DFT results

We ran DFT-HSE06 on tetragonal Hg3La2Ba (space group P4/mmm) and found that its electronic DOS in a window of about ±0.2 eV centered on the Fermi energy is 0.787 states/eV per atom, its Hill-averaged shear modulus G_H is 20.93 GPa, its modulus of elasticity (Hill average) is 53.75 GPa, its c11 is 64.27 GPa, its c12 is 30.18 GPa and its c13 is 29.67 GPa. When trigonal Mn2Ni3Co (space group P3m1) is calculated with DFT (LDA), the electronic DOS in a window of about ±0.2 eV centered on the Fermi energy is 1.705 states/eV per atom, the degree of spin polarisation around E_F is -30.20 % and the largest local magnetic moment (spin contribution) is 1.622 μB. We ran DFT (LDA) on cubic GaCoRuTi (space group F-43m) (at 4 GPa) and found that its electronic DOS in a window of about ±0.2 eV centered on the Fermi energy is 0.129 states/eV per atom. We ran DFT-r2SCAN on orthorhombic AlAgMg (space group Cmcm) and found that its electronic DOS in a window of about ±0.2 eV centered on the Fermi energy is 0.273 states/eV per atom, its direction-averaged Drude plasma frequency is 6.288 eV and its product of resistivity and electron mean free path, averaged over directions is 13.41 10⁻¹⁶ Ω m². When hexagonal Ir3Pd3GeSi2 (space group P-6) is calculated with DFT-PBEsol, the electronic DOS in a window of about ±0.2 eV centered on the Fermi energy is 0.674 states/eV per atom, the Hill-averaged shear modulus G_H is 62.82 GPa, the modulus of elasticity (Hill average) is 172.8 GPa, the c11 is 326.6 GPa, the c12 is 229.5 GPa and the c13 is 186.4 GPa. When hexagonal SnGaV4C2 (space group P-6m2) (with the lattice vectors of V4GaGeC2) is calculated with r²SCAN+SOC, the electronic DOS in a window of about ±0.2 eV centered on the Fermi energy is 0.513 states/eV per atom. We ran TM on Cr3Si-type PtV3 (-1.5% axial strain in the [110] direction) and found that its electronic DOS in a window of about ±0.2 eV centered on the Fermi energy is 1.411 states/eV per atom. We ran vdW-DF-cx on orthorhombic IrMn2B2 (space group Cmmm) and found that its electronic DOS in a window of about ±0.2 eV centered on the Fermi energy is 0.807 states/eV per atom, its degree of spin polarisation around E_F is 6.79 % and its largest local magnetic moment (spin contribution) is 2.350 μB. We ran DFT-r2SCAN on tetragonal Ga2CuPdHf (space group I-4m2) and found that its electronic DOS in a window of about ±0.2 eV centered on the Fermi energy is 0.618 states/eV per atom. We ran optB86b-vdW on rhombohedral GaCdPdBa (space group R3m) (+2% [0001] uniaxial strain, lateral dimensions fixed) and found that its electronic DOS in a window of about ±0.2 eV centered on the Fermi energy is 0.644 states/eV per atom and its mean magnitude of the group velocity on the Fermi surface is 4.658 10⁵ m/s. We ran DFT-r2SCAN on hexagonal GaTi4B2S (space group P-6m2) and found that its electronic DOS in a window of about ±0.2 eV centered on the Fermi energy is 0.457 states/eV per atom. We ran BEEF-vdW on Al3C (space group R-3m) and found that its electronic DOS in a window of about ±0.2 eV centered on the Fermi energy is 0.241 states/eV per atom and its mean magnitude of the group velocity on the Fermi surface is 8.760 10⁵ m/s.